Formula	Symmetry	Case	Theory	Specific surface energy [J/m^2]
RhPd2Be3	P4/mmm	(102) surface	DFT-r2SCAN	2.3
CuInTeS	I212121	(101) surface	DFT-r2SCAN	0.3